First-principles data

Compound & Case & Method & Remark & Result \\
\hline
Si(100)-(2×1):H with one H per dimer atom & reaction Si-H* + Ru(dmbd)(CO)3 → Si-Ru(CO)3(dmbd·H)* (Ru(dmbd)(CO)3 = tricarbonyl(2,3-dimethylbutadiene)ruthenium), lateral cell area 1.18 nm², under 10 Pa of gas & transition-state theory on optB88-vdW//r2SCAN+rVV10 & r2SCAN+rVV10 missed its lab check on sticking probabilities; the saddle may be that of another motion & Arrhenius activation energy E$_a$ with the adsorbed state as initial state, T = 250 °C 1.35 eV; log10 of the forward rate constant from the adsorbed state (s⁻¹) at 250 °C -0.5; log10 of the backward rate constant (s⁻¹) at 250 °C 2.8; log10 of the forward rate per site in s⁻¹ at 250 °C, ignoring the reverse reaction -8.3 \\
bare Mo(110) & reaction [C6H17N2Si]* + Mo(NtBu)2(NMe2)2 → NMe2* + [C6H17N2Si]Mo(NtBu)2(NMe2)* (Mo(NtBu)2(NMe2)2 = bis(tert-butylimido)bis(dimethylamido)molybdenum) at a full inhibitor layer of bis(dimethylamino)dimethylsilane (bound by SiMe2(NMe2)2 → SiC6H17N2* + ½ H2; 2.0 per nm²), 1.54 nm² cell, gas at 10 Pa & transition-state theory on r2SCAN+rVV10 & not checked against measurements; a higher saddle may lie on the way; from a constrained structure, not a true saddle; with estimated vibrations & Arrhenius activation energy E$_a$ with the adsorbed state as initial state, T = 250 °C 3.14 eV; log₁₀ of the Arrhenius prefactor for the surface reaction starting from the adsorbed state, in s⁻¹, at 250 °C 9.5; log10 of the forward rate constant from the adsorbed state (s⁻¹) at 250 °C -20.7; log10 of the backward rate constant (s⁻¹) at 250 °C -2.8; log10 of the reaction probability at 250 °C -34.1 \\
OH-terminated amorphous SiO$_2$ (4.1 OH nm⁻²) & reaction O-H* + Ru(C6H6)(chd) → O-Ru(C6H6)(chd·H)* (Ru(C6H6)(chd) = (benzene)(1,3-cyclohexadiene)ruthenium) at a full inhibitor layer of (dimethylamino)trimethylsilane (bound by SiMe3(NMe2) + H* → SiC3H9* + C2H7N; 2.8 per nm²), lateral cell area 1.45 nm², under 10 Pa of gas & transition-state theory on HSE06-D3(BJ)//r2SCAN+rVV10 & not checked against measurements; a spectator ligand has slipped on or left its metal; one patch of a glass that a learned potential made; the slab has a lower form; with estimated vibrations & Arrhenius activation energy E$_a$ with the adsorbed state as initial state, T = 250 °C 3.67 eV; log10 of the forward rate constant from the adsorbed state (s⁻¹) at 250 °C -22.8; log10 of the backward rate constant (s⁻¹) at 250 °C 8.9; log10 of the forward rate per site in s⁻¹ at 250 °C, ignoring the reverse reaction -31.1 \\
clean Cu(111) & reaction Ru(EtCp)2 → C14H17Ru* + H* (by C-H scission; Ru(EtCp)2 = bis(ethylcyclopentadienyl)ruthenium) at a full inhibitor layer of trichloro(propyl)silane (bound by Si(nPr)Cl3 → SiC3H7Cl2* + Cl*; 2.0 per nm²), less one molecule per cell,, lateral cell area 1.48 nm², under 10 Pa of gas & transition-state theory on r2SCAN+rVV10 & not checked against measurements; an unconfirmed saddle; the inhibitors move aside, over an unknown barrier; with estimated vibrations & Arrhenius activation energy E$_a$ with the adsorbed state as initial state, T = 250 °C 1.09 eV; log₁₀ of the Arrhenius prefactor for the surface reaction starting from the adsorbed state, in s⁻¹, at 250 °C 13.9; log10 of the forward rate constant from the adsorbed state (s⁻¹) at 250 °C 3.4; log10 of the backward rate constant (s⁻¹) at 250 °C 3.4; log10 of the reaction probability at 250 °C -3.6 \\
bare Ru(0001) & reaction [C2H3O2]* + Ru(cymene)(chd) → [C2H3O2]Ru(cymene)* + chd (Ru(cymene)(chd) = (1,3-cyclohexadiene)(p-cymene)ruthenium) at a full inhibitor layer of acetic acid (bound by AcOH → C2H3O2* + ½ H2; 7.6 per nm²), 1.57 nm² cell, gas at 10 Pa & transition-state theory on optB88-vdW//r2SCAN+rVV10 & not checked against measurements; from a constrained structure, not a true saddle; the constraint may raise the top; with estimated vibrations & Arrhenius activation energy E$_a$ with the adsorbed state as initial state, T = 250 °C 2.77 eV; log10 of the forward rate constant from the adsorbed state (s⁻¹) at 250 °C -14.4; log10 of the reaction probability at 250 °C -29.5 \\
amorphous Si3N4 with 4.3 NH2 and 4.3 NH per nm² & reaction [C4H7O2]* + Hf(NMe2)4 → NMe2* + [C4H7O2]Hf(NMe2)3 (Hf(NMe2)4 = tetrakis(dimethylamido)hafnium) at a full inhibitor layer of butanoic acid (bound by nPrCOOH + NH2* → C4H7O2* + NH3; 4.3 per nm²), 1.16 nm² cell, gas at 10 Pa & transition-state theory on ωB97M-V//r2SCAN+rVV10 & not checked against measurements; from a constrained structure, not a true saddle; its edge-sharing tetrahedra may be unusually reactive; one patch of a glass that a learned potential made; the slab has a lower form; with estimated vibrations & Arrhenius activation energy E$_a$ with the adsorbed state as initial state, T = 250 °C 4.56 eV; log10 of the forward rate constant from the adsorbed state (s⁻¹) at 250 °C -35.3; log10 of the reaction probability at 250 °C -47.7 \\
OH-terminated amorphous HfO$_2$ (6.7 OH nm⁻²) & reaction Hf(NMe2)4 → HfC8H24N4(H)* (in which the surface's O-H bond parts, with what it took from the surface in brackets; Hf(NMe2)4 = tetrakis(dimethylamido)hafnium) at a full inhibitor layer of (dimethylamino)trimethylsilane (bound by SiMe3(NMe2) + H* → SiC3H9* + C2H7N; 2.5 per nm²), lateral cell area 1.19 nm², under 10 Pa of gas & transition-state theory on rev-vdW-DF2//r2SCAN+rVV10 & not checked against measurements; one patch of a glass that a learned potential made; with estimated vibrations & Arrhenius activation energy E$_a$ with the adsorbed state as initial state, T = 250 °C 0.37 eV; log10 of the forward rate constant from the adsorbed state (s⁻¹) at 250 °C 7.3; log10 of the forward rate per site in s⁻¹ at 250 °C, ignoring the reverse reaction -4.0 \\
bare C54-TiSi2(001) & reaction Ru(chd)(CO)3 → C9H7O3Ru* + H* (by C-H scission; Ru(chd)(CO)3 = tricarbonyl(1,3-cyclohexadiene)ruthenium), 1.57 nm² cell, gas at 10 Pa & transition-state theory on rev-vdW-DF2//r2SCAN+rVV10 & this method missed its lab check on sticking probabilities; includes a rearrangement of the surface; the adsorbed molecule has a nearly broken bond; the slab has a lower form; with estimated vibrations & Arrhenius activation energy E$_a$ with the adsorbed state as initial state, T = 250 °C 0.75 eV; log10 of the forward rate constant from the adsorbed state (s⁻¹) at 250 °C 5.7 \\
clean W(110) & reaction C6H6N* + NH3 → aniline + NH2* at a full inhibitor layer of aniline (bound by aniline → C6H6N* + ½ H2; 2.0 per nm²), lateral cell area 1.48 nm², under 10 Pa of gas & transition-state theory on rev-vdW-DF2//r2SCAN+rVV10 & r2SCAN+rVV10 missed its lab check on layers' densities and losses; a higher saddle may lie on the way; the reference surface relaxed to a lower form & Arrhenius activation energy E$_a$ with the adsorbed state as initial state, T = 250 °C 0.51 eV; log10 of the forward rate constant from the adsorbed state (s⁻¹) at 250 °C 7.0; log10 of the backward rate constant (s⁻¹) at 250 °C 12.9; log10 of the reaction probability at 250 °C -13.3 \\
OH-terminated amorphous Al$_2$O$_3$ (7.2 OH nm⁻²) & reaction [C6H5N]H* + Ru(EtCp)2 → [C6H5N]Ru(EtCp)* + EtCpH (Ru(EtCp)2 = bis(ethylcyclopentadienyl)ruthenium) at a full inhibitor layer of aniline (bound by aniline + OH* → C6H6N* + H2O; 4.5 per nm²), less one molecule per cell,, lateral cell area 1.11 nm², under 10 Pa of gas & transition-state theory on optB88-vdW//r2SCAN+rVV10 & not checked against measurements; a higher saddle may lie on the way; crowded by its periodic images; one patch of a glass that a learned potential made; the slab has a lower form; with estimated vibrations & Arrhenius activation energy E$_a$ with the adsorbed state as initial state, T = 250 °C 3.71 eV; log10 of the forward rate constant from the adsorbed state (s⁻¹) at 250 °C -23.9 \\
amorphous MoO3 with 4.1 OH per nm² (a model of molybdenum's native oxide) & reaction [C4H9O3P]H* + HfCl4 → [C4H9O3P]HfCl3* + HCl at a full inhibitor layer of butylphosphonic acid (bound by BuPO3H2 + OH* → PC4H10O3* + H2O; 3.4 per nm²), 1.46 nm² cell, gas at 10 Pa & transition-state theory on HSE06-D3(BJ)//r2SCAN+rVV10 & not checked against measurements; a structure isn't fully relaxed; from a constrained structure, not a true saddle; one patch of a glass that a learned potential made; with estimated vibrations & Arrhenius activation energy E$_a$ with the adsorbed state as initial state, T = 250 °C 0.36 eV; log10 of the forward rate constant from the adsorbed state (s⁻¹) at 250 °C 9.7 \\
pristine TiN(100) & reaction TiI4 → TiI3* + I*, lateral cell area 1.16 nm², under 10 Pa of gas & transition-state theory on optB88-vdW//r2SCAN+rVV10 & r2SCAN+rVV10 missed its lab check on sticking probabilities & Arrhenius activation energy E$_a$ with the adsorbed state as initial state, T = 250 °C 0.71 eV; log10 of the forward rate constant from the adsorbed state (s⁻¹) at 250 °C 6.2; log10 of the backward rate constant (s⁻¹) at 250 °C 11.8; log10 of the forward rate per site in s⁻¹ at 250 °C, ignoring the reverse reaction 4.0 \\
hydroxylated monoclinic ZrO$_2$($\bar{1}$11) facet bearing 4.5 bridging OH groups per square nanometer & reaction O-H* + Ru(EtCp)2 → O-Ru(EtCp)* + EtCpH (Ru(EtCp)2 = bis(ethylcyclopentadienyl)ruthenium) at a full inhibitor layer of butanal (bound by butanal + H* → C4H9O*; 3.0 per nm²), less one molecule per cell,, lateral cell area 1.33 nm², under 10 Pa of gas & transition-state theory on rev-vdW-DF2//r2SCAN+rVV10 & not checked against measurements; an unconfirmed saddle; with estimated vibrations & Arrhenius activation energy E$_a$ with the adsorbed state as initial state, T = 250 °C 2.29 eV; log10 of the forward rate constant from the adsorbed state (s⁻¹) at 250 °C -9.5; log10 of the reaction probability at 250 °C -19.9 \\
OH-terminated amorphous TiO$_2$ (4.1 OH nm⁻²) & reaction [C2H5O]* + Ru(tmm)(CO)3 → [C2H5O]Ru(tmm)(CO)2* + CO (Ru(tmm)(CO)3 = tricarbonyl(trimethylenemethane)ruthenium) at a full inhibitor layer of ethanol (bound by EtOH + OH* → C2H5O* + H2O; 4.1 per nm²), less one molecule per cell,, lateral cell area 1.46 nm², under 10 Pa of gas & transition-state theory on optB88-vdW//r2SCAN+rVV10 & not checked against measurements; an unconfirmed saddle; one patch of a glass that a learned potential made; with estimated vibrations & Arrhenius activation energy E$_a$ with the adsorbed state as initial state, T = 250 °C 1.53 eV; log10 of the forward rate constant from the adsorbed state (s⁻¹) at 250 °C -2.2; log10 of the backward rate constant (s⁻¹) at 250 °C 6.3; log10 of the reaction probability at 250 °C -13.1 \\
hydroxylated hexagonal La2O3(0001), with 10.0 OH per nm² & reaction O-H* + HfCl4 → O-HfCl3* + HCl, 1.20 nm² cell, gas at 10 Pa & transition-state theory on ωB97M-V//r2SCAN+rVV10 & r2SCAN+rVV10 missed its lab check on sticking probabilities; a higher saddle may lie on the way; includes a rearrangement of the surface; other bonds change too; the saddle may be that of another motion; the slab has a lower form; the surface has many forms, and lower ones may exist; with estimated vibrations & Arrhenius activation energy E$_a$ with the adsorbed state as initial state, T = 250 °C 1.31 eV; log10 of the forward rate constant from the adsorbed state (s⁻¹) at 250 °C 0.2 \\
amorphous WO3 with 4.1 OH per nm² (a model of tungsten's native oxide) & reaction O-H* + Ru(EtCp)2 → O-Ru(EtCp)* + EtCpH (Ru(EtCp)2 = bis(ethylcyclopentadienyl)ruthenium) at a full inhibitor layer of butylphosphonic acid (bound by BuPO3H2 + OH* → PC4H10O3* + H2O; 1.4 per nm²), 1.46 nm² cell, gas at 10 Pa & transition-state theory on HSE06-D3(BJ)//r2SCAN+rVV10 & not checked against measurements; an upper limit; from a constrained structure, not a true saddle; its electronic state is in doubt; one patch of a glass that a learned potential made; with estimated vibrations & Arrhenius activation energy E$_a$ with the adsorbed state as initial state, T = 250 °C 1.46 eV; log10 of the forward rate constant from the adsorbed state (s⁻¹) at 250 °C -0.9 \\